DFT results

WMoSi4 (#11) by GGA-PBEsol => density of states within about 0.4 eV of the Fermi energy 0.126 states/eV per atom
PdPt3S4 (#69), neutral V_S center, 24-atom simulation cell by DFT-LDA => computed energy gap between occupied and unoccupied states 0.049 eV
MnNi4 (I4/mmm) by vdW-DF (remark: doubtful) => computed band gap 0.00 eV
Al8C3Si2Ge (#8) by PET-MAD-S 1.6 (machine-learned potential) => ΔEf 0.10 eV/atom
GeSiO4(100) surface (#31), 8.3 Å thick film by PBE0@PBE => computed band gap 3.74 eV
Ga2CO (#156) by MS2 => density of states within about 0.4 eV of the Fermi energy 0.094 states/eV per atom
Hf3TiO8 (Immm) by GGA-PBE => cell volume per atom 12.1 Å³ per atom
TiSn2Se6 (#12), two-dimensional crystal, 2 monolayers by DFT-LDA => computed band gap 0.00 eV